Formula  System  Functional  Remark  Result
methylated amorphous SiO2 (a model of SiOCH), with 2.8 Si-CH3 and 1.4 OH per nm², carrying the product of C-H* + RuO4 → C-(RuO4·H)*  reaction RuO2(OH)(μ-O)* + H2 → RuHO2(μ-O)* + H2O, 1.45 nm² cell, gas at 10 Pa  transition-state theory on r2SCAN+rVV10  not checked against measurements; one patch of a glass that a learned potential made; the slab may have a lower form; with estimated vibrations  log10 of the net rate per site in s⁻¹, ignoring competing reactions (150 °C) -13.0; log10 of the net rate per site in s⁻¹, ignoring competing reactions (250 °C) -10.0; log10 of the net rate per site in s⁻¹, ignoring competing reactions (350 °C) -8.0; log10 of the net rate per site in s⁻¹, ignoring competing reactions (450 °C) -6.5
non-polar orthorhombic (Pbcn) Hf0.5Zr0.5O2  clamped to the polar phase's (001) plane at 0% biaxial strain, in its own lowest orientation, one quasi-random Hf16Zr16O64 cell  HSE06 on r2SCAN+rVV10 geometries  not checked against measurements  energy relative to the polar Pca21 film 32.9 meV per formula unit
amorphous ternary oxide containing indium and gallium in a mole ratio of 3 to 1  O atom (bonded to 3 In; 3.99 Å from the defect) at an O vacancy (charge +2; the missing O was bonded to 4 In; nearest metals In at 2.0 Å, In at 2.2 Å, In at 2.3 Å, In at 3.0 Å and Ga at 3.2 Å)  DFT (r2SCAN)  not checked against measurements; a learned potential made the glass; without the cell's charged background, about 0.2 eV higher per unit of positive charge; with the core hole its sign may differ  initial-state O 1s binding-energy shift (relative to its element's mean in the defect-free film) -0.09 eV; initial-state O 1s binding-energy shift (relative to the same atom without the defect) 0.01 eV
reaction Ru(Me-amd)(CO)* → Ru(CO)* + Me-amd* on Ru(0001) precovered with 9.8 O per nm²  1.02 nm² cell, Me-amd: N,N'-dimethylacetamidinate  r2SCAN+rVV10//rev-vdW-DF2  the same calculation in rev-vdW-DF2 missed its lab check on clean surfaces' barriers; DFT didn't follow the whole path  activation barrier from the adsorbed reactant 1.02 eV; reverse activation barrier from the separately adsorbed products 1.08 eV